Computed values

According to r2SCAN+rVV10, In incorporated on the Sn sublattice (site 2 of 3) in Sn₅Te₇ [P3̄m1, trigonal] (on 1 of 15 sublattice sites) has a ΔE_sub of -0.36 eV.

At the PBEsol level, a neutral Pd vacancy (6-fold site) in Pd2AgS3 [P-3m1] (36-atom cell) shows a theoretical widest DOS gap near the Fermi level EF of 0.248 eV and a theoretical gap between the highest occupied and lowest unoccupied levels of 0.000 eV.

According to HISS+SOC, the (101̄0) surface of FrSnAs [P6₃mc, hexagonal] (7.3 Å slab) has a theoretical Eg (direct) of 0.833 eV.

According to LDA, the (010) surface of Ca₂PtP [Amm2, orthorhombic] (4.3 Å slab) has an E_vac − EF of 0.89 eV.

According to rev-vdW-DF2, the neutral Ag vacancy in Sc₄Au₂AgGa [R3̄m, rhombohedral] (supercell of 32 atoms) has a D(E) averaged from about 0.4 eV below to about 0.4 eV above EF of 0.954 states/eV per atom.

At the PBEsol+DMFT level, Pd₄NiCu₃ [P4/mmm, tetragonal] shows a largest long-lived d-shell local moment in the paramagnetic state of 0.908 Bohr magnetons and a max. instantaneous d moment of 1.056 Bohr magnetons.

According to BLYP, Sb incorporated on the Te sublattice (4-fold site) in K₂Te₅ [C2/m, monoclinic] (on 1 of 20 sublattice sites) (remark: doubtful: it includes the strain energy of another functional's geometry) has a ΔE_sub of 0.61 eV.

At the LDA level, In incorporated on the Ge sublattice in copper germanium sulphide [Imm2, orthorhombic] (on 1 of 5 sublattice sites) (remark: doubtful: it includes the strain energy of another functional's geometry) shows a ΔE_sub of -0.56 eV.

At the BEEF-vdW level, the (110) surface of beta-barium fluorozirconate (15.8 Å slab) shows a theoretical Eg (direct) of 6.369 eV.

According to PBEsol+D3, the (010) surface of ordered Mg₀.₄Cd₀.₄Zn₀.₂S [Cm, monoclinic] (6.0 Å slab) (remark: doubtful: it includes the strain energy of another functional's geometry) has a surface energy γ of 0.79 J/m2.

At the r²SCAN level, AgCo₂NiF₈ [Cmmm, orthorhombic] (remark: not the ground state) shows an a-axis lattice constant of 6.649 angstrom, a b of 6.772 angstrom, a c-axis lattice parameter of 6.506 angstrom, a calculated density of 4.947 g cm⁻³, a mean NN distance of 1.994 angstrom and a min. internuclear distance of 1.923 angstrom.

According to TASK, the (001) surface of monoclinic sodium metathioantimonite [C2/c, monoclinic] (14.2 Å slab) has a conduction band minimum below the vacuum level of 3.21 eV.

At the r²SCAN level, Cl incorporated on the Se sublattice in Ag₂HgSnS₂Se₂ [C2, monoclinic] (on 1 of 8 sublattice sites) shows a ΔE_sub of -0.04 eV.

At the BLYP level, the (100) surface of AgAuCuSn [P21/m] (10.2 Å film) (remark: doubtful: it includes the strain energy of another functional's geometry) shows a surface energy γ of 0.05 J/m2.

At the r2SCAN+SOC level, a neutral N interstitial in CaPt3B [P-6m2] (30-atom cell, from the pure elements) (remark: doubtful: it includes the strain energy of another functional's geometry) shows an E_f of 1.90 eV.

According to r²SCAN, Cu incorporated on the Mg sublattice in Mg₆SnO₈ [Fm3̄m, cubic] (on 1 of 24 sublattice sites) has a net μ_spin per cell of 1 Bohr magnetons and a largest local spin magnetic moment μ_spin of 0.692 Bohr magnetons.

At the HSE06 level, Ni incorporated on the Cu sublattice in Pd₄Cu [I4/mmm, tetragonal] (on 1 of 5 sublattice sites) shows a spin polarization P close to the Fermi level of -58.44 %, a net μ_spin per cell of 7.687 Bohr magnetons and a largest local spin magnetic moment μ_spin of 1.441 Bohr magnetons.

At the HISS level, the (110) surface of Y₃Au₂Ga [P4/mmm, tetragonal] (7.5 Å slab) shows a D(E) averaged from about 0.2 eV below to about 0.2 eV above EF of 0.714 states/eV per atom.

According to r²SCAN, the (110) surface of Pd₂AuSn₄ [C2/m, monoclinic] (7.5 Å slab) has a surface energy γ of 0.69 J/m2.

At the PBEsol level, HfZr₃NbN₅ [Cm, monoclinic] shows a D(E) averaged from about 0.4 eV below to about 0.4 eV above EF of 0.329 states/eV per atom.

At the HISS level, KHfTe₂ [R3m, rhombohedral] shows a volume of 30.9 A^3/atom.

At the vdW-DF3-opt2 level, the (100) surface of IrPt [P4/nmm, tetragonal] (6.8 Å slab) shows an E_vac − EF of 5.32 eV.

At the r²SCAN level, the (100) surface of MnPd2Ga [I4/mmm] (5.9 Å film) shows a D(E) averaged from about 0.2 eV below to about 0.2 eV above EF of 0.513 states/eV per atom, a spin polarization P close to the Fermi level of -16.04 % and a largest local spin magnetic moment μ_spin of 4.480 Bohr magnetons.

According to HSE06, SnPtS₂Se₂ [C2, monoclinic] has a ΔHf of -0.20 eV/atom.

According to r²SCAN, the neutral As vacancy (site 5 of 7) in ordered InP₀.₁₂₅As₀.₈₇₅ [Pm, monoclinic] (supercell size: 32 atoms, reference: pure elements) has an E_f of 2.70 eV.

According to HSE06, the (112̄0) surface of HfTa₂NbN₄ [P3m1, trigonal] (4.5 Å slab) has a theoretical bandgap of 0.00 eV.

According to WC, Rh₄Ni₂In₂BC [I4/mmm, tetragonal] has a D(E) averaged from about 0.4 eV below to about 0.4 eV above EF of 0.442 states/eV per atom.

According to r²SCAN, Ba incorporated on the La sublattice in Mg₂LaNbN₄ [Pmn2₁, orthorhombic] (on 1 of 4 sublattice sites) has a ΔE_sub of 3.32 eV.

At the PBEsol+D3(BJ)-ATM level, a (100) slab of Zr₂AlSi₂ (around 8 Å in thickness, indices relative to the ordered structure's axes, outermost Al exchanged for Sn) shows a D(E) averaged from about 0.2 eV below to about 0.2 eV above EF of 0.439 states/eV per atom.

According to r²SCAN, a neutral Al-on-Hf antisite defect in HfCrFeAl [F4̄3m, cubic] (supercell of 32 atoms) (remark: doubtful) has an average displacement of first-nearest-neighbor atoms away from the defect site of -0.067 angstrom and a maximum change in position of a host atom of 0.101 angstrom.

According to r²SCAN, a neutral C vacancy in Zr4InC2S [P-6m2] (32-atom cell) has an average displacement of first-nearest-neighbor atoms away from the defect site of 0.086 angstrom and a maximum change in position of a host atom of 0.091 angstrom.

According to r²SCAN, Sr substituting for In (site 2 of 2) in bixbyite In2O3 [Ia-3] (1 in 16) has a net μ_spin per cell of 1 Bohr magnetons and a largest local spin magnetic moment μ_spin of 0.089 Bohr magnetons.